Calculated properties

crystal	symmetry	theory	elastic constant C13 [GPa]	elastic constant C33 [GPa]	elastic constant C44 [GPa]	Poisson's ratio (Hill average)	longitudinal speed of sound in a polycrystal [km/s]	transverse speed of sound in a polycrystal [km/s]
ordered LiCaP0.5As0.5	P-6m2	GGA-PBEsol	24.99	73.28	43.72	0.174	6.102	3.832